First-principles data

AuMn3N (space group Pm-3m, cubic) was studied in r²SCAN, where its √⟨u²⟩ per Cartesian component for Mn at 0 K equals 0.041 Å, its √⟨u²⟩ per Cartesian component for Au at 0 K equals 0.031 Å and its √⟨u²⟩ per Cartesian component for N at 0 K equals 0.050 Å.

InAuSe2 (space group I-42m, tetragonal) was studied in r²SCAN+rVV10, where its phonon contribution to the Helmholtz free energy (T = 50 K) equals 21 meV/atom, its phonon contribution to the Helmholtz free energy (T = 100 K) equals 13 meV/atom, its phonon contribution to the Helmholtz free energy (T = 200 K) equals -16 meV/atom, its phonon contribution to the Helmholtz free energy (T = 298 K) equals -56 meV/atom, its phonon contribution to the Helmholtz free energy (T = 600 K) equals -224 meV/atom and its phonon contribution to the Helmholtz free energy (T = 1000 K) equals -506 meV/atom.

Within r²SCAN, α-titanium silicocarbide is found to have an a-axis resistivity at room temperature of 17 μΩ-cm and a ρ (I ∥ c) at room temperature of 23 μΩ-cm. In the lab, Ti3SiC2 (P63/mmc) shows a resistivity of 22 μΩ cm and a resistivity of 22.2 μΩ cm (ceramic).

Within r²SCAN+rVV10, SnPt2O6 (space group C2/m, monoclinic) (at 600 K) is found to have a phonon frequency at 50% of cumulative κ_lat (grain size 100 nm) of 136 1/cm and a phonon frequency at 90% of cumulative κ_lat (grain size 100 nm) of 229 1/cm.

W2AgErO8 (space group C2/m, monoclinic) was studied in r²SCAN, where its specific heat at constant volume at 298 K equals 0.294 J/g·K.

Th2PON (space group P3m1) (at 600 K) was studied in r²SCAN, where its ω at 50% κ_ph accumulation equals 60 1/cm and its ω at 90% κ_ph accumulation equals 119 1/cm.

Within HSE06 + SOC, electrons in MgB9N (space group R-3m) is found to have a max. power factor/τ (Seebeck magnitude ≥ 100 μV/K, T = 300 K) of 8.5 ×10¹⁰ W/(m K² s) and a max. power factor/τ (Seebeck magnitude ≥ 100 μV/K, T = 600 K) of 31 ×10¹⁰ W/(m K² s).

Within r²SCAN, Sr4OF6 (space group P42/nmc) (at 300 K) is found to have a κ_L of 5.1 W/mK, a monoisotopic lattice thermal conductivity of 5.2 W/mK, a lattice thermal conductivity including grain-boundary scattering (100 nm grains) of 3.5 W/mK, a thermal diffusivity due to phonons of 2.4 mm²/s, an isochoric volumetric heat capacity of 2.13 MJ/(m³ K) and a heat-capacity-weighted mean anharmonic linewidth relative to frequency (%) of 2.5.

Within r²SCAN, the Pd(3d) photoemission peak of SnPd (space group Pnma, orthorhombic) (reference: palladium, in space group 225) is found to have a binding energy relative to the Fermi level of 336.77 eV, a binding energy shift ΔE_B of 1.69 eV, an initial-state contribution to the core-level shift of 0.98 eV and a core-level shift due to final-state effects of 0.71 eV.

Within r²SCAN+U, NbNi2BO6 (space group Pnma, orthorhombic) (at 600 K) is found to have a lattice thermal conductivity along the a axis within a single 100 nm grain of 3.5 W/mK, a κ_L along b in a single 100 nm grain of 3.3 W/mK and a lattice contribution to the thermal conductivity along c within one grain of size 100 nm of 3.8 W/mK.

Within r²SCAN and HSE06, lithium ozonide (space group Imm2, orthorhombic) is found to have a total (electronic + ionic) dielectric constant of 7.6.

Within r²SCAN+rVV10, AgLaCaTe2Se (space group Cmcm, orthorhombic) (at 300 K) is found to have a phonon frequency at 50% of cumulative κ_lat (grain size 100 nm) of 41 1/cm and a phonon frequency at 90% of cumulative κ_lat (grain size 100 nm) of 121 1/cm.